r2SCAN+rVV10 gives MnIrO4 (I41md) a ρ of 8.73 g/cm3, a decomposition energy ΔE$_{d}$ (compound minus competing phases) of 20 meV per atom and a crystal binding energy relative to isolated atoms of 5.26 eV per atom.

r2SCAN, against HSE06's band edges gives the point defect $\mathrm{As_{i}}$ in indium gallium oxide (In$_{3}$Ga$_{5}$O$_{12}$) (Ia$\bar{3}$d) an ionization energy of the deepest defect level, measured from the nearer band edge of 1.63 eV.

r2SCAN gives a dilute Br solute in HfZr4N6 (Cmcm) a heat of solution of bromine on the nitrogen sublattice of 1.53 eV, a ΔH$_{sol}$(Br on N site) at saturation of 3.35 eV and a change in supercell volume on replacing one nitrogen atom with bromine of 16.0 Å³.

r2SCAN gives the (0001) facet of strontium iron nitride (Sr$_{3}$FeN$_{3}$) (P6$_{3}$/m) (remark: on (0001), N next to Sr, H to N and Sr) a NH$_{3}$ dissociation barrier relative to the adsorbed molecule at the r2SCAN level of 0.17 eV and an E$_{TS}$(NH$_{3}$ dissociation, r²SCAN) of -0.543 eV.

r2SCAN gives zirconium arsenide (Zr$_{7}$As$_{4}$) (C2/m) a modulus of rigidity of 61 GPa and a Young's modulus E of 159 GPa.

r2SCAN gives intermetallic Sr$_{3}$PtZn$_{2}$ (Pnma) a ρ of 5.49 g/cm3, a decomposition energy ΔE$_{d}$ (compound minus competing phases) of 27 meV per atom, a crystal binding energy relative to isolated atoms of 2.80 eV per atom and a DOS at the Fermi level of 0.51 per eV per atom.

the study of doping limits (r2SCAN+rVV10, against HSE06's band edges) predicts that Cu2ZnGeTeSe3 (Cm) has an n-type doping limit below the CBM of 0.42 eV, a Fermi-level limit for hole doping, measured upward from the top of the valence band of -0.17 eV and a lower of the two doping limits, each measured into the gap from its band edge of -0.17 eV.

r2SCAN gives Hg16Cd15PdO16Se16 (P1) a formation energy of -0.6 eV per atom.

r2SCAN+rVV10 predicts that the (301) surface of La4InSb2 (I-42d) has a surface energy σ of 1.0 J m⁻².

r2SCAN gives intermetallic SrYIn(10$\bar{1}$2) (P6$_{3}$/mmc) a WF of 2.9 eV.

G0W0@r2SCAN (with r2SCAN's spin-orbit coupling added) predicts that cesium silver telluride (Cs$_{3}$AgTe$_{2}$) (R$\bar{3}$c) has a calculated spin-orbit-corrected G0W0 minimum direct gap of 3.40 eV and a calculated G₀W₀+SOC gap difference E$_{g}$(direct) − E$_{g}$(fundamental) of 0.00 eV.

r2SCAN predicts that the (132) surface of ThHf3N5 (Cmcm) has a WF of 2.0 eV.